{"formula": "Mn at the Σ17 (410) symmetric tilt grain boundary ([001] tilt axis) in fcc Cu", "case": "substituted for the most compressed Cu atom, one solute atom per 0.79 nm² of grain boundary", "xc": "r²SCAN", "remark": "this method missed its lab check", "impurity segregation energy with respect to the substitutional position in bulk Cu (negative = attractive) [eV]": 0.40}